{"compound": "BaSrAg4Ge2Si2", "space_group": "Amm2, No. 38", "system": "+4.5% biaxial strain parallel to (001)", "method": "DFT (PBEsol)", "frequency of the lowest Γ-point optical mode (negative values denote imaginary frequencies) [cm^-1]": 36.60}
{"compound": "Hf2In2N", "space_group": "R-3m", "system": "at 8 GPa", "method": "HSE06 hybrid DFT", "computed band-gap energy [eV]": 0.00}
{"compound": "Ga3B2P3Sb2", "space_group": "R3m, No. 160", "method": "SCAN+rVV10", "average DOS within approximately ±0.2 eV of the Fermi level [states/eV per atom]": 0.108}
{"compound": "BAsO4", "space_group": "F-43m", "method": "MS0", "formation energy per atom [eV/atom]": -1.58}
{"compound": "V6CuNi", "space_group": "Pm-3, No. 200", "method": "r2SCAN+SOC", "average DOS within approximately ±0.2 eV of the Fermi level [states/eV per atom]": 1.468}
{"compound": "AuZn2AlTe4", "space_group": "I-42m, No. 121", "method": "HISS", "remark": "without LO-TO splitting", "highest optical phonon frequency at Γ [cm^-1]": 325}
{"compound": "CaRhSi3", "space_group": "I4mm", "method": "rSCAN", "computed band-gap energy [eV]": 0.00}
{"compound": "Mg2Zn3S2Se3", "space_group": "R3m, No. 160", "method": "rVV10", "remark": "doubtful: it includes the strain energy of another functional's geometry", "formation energy per atom [eV/atom]": -1.00}
{"compound": "BaAuF5", "space_group": "P-1, No. 2", "method": "DFT (PBEsol)", "bulk modulus B [GPa]": 15}
{"compound": "Rb2TiBr4I2", "space_group": "C2/m, No. 12", "method": "DFT (PBEsol)", "frequency of the lowest Γ-point optical mode (negative values denote imaginary frequencies) [cm^-1]": 12.16}
{"compound": "Hf2TiCoV4Ge4", "space_group": "Amm2", "method": "r2SCAN meta-GGA", "average DOS within approximately ±0.4 eV of the Fermi level [states/eV per atom]": 0.678}
{"compound": "Ru2PtGa4", "space_group": "I4/mmm, No. 139", "method": "DFT (PBEsol)", "remark": "without LO-TO splitting", "highest optical phonon frequency at Γ [cm^-1]": 271}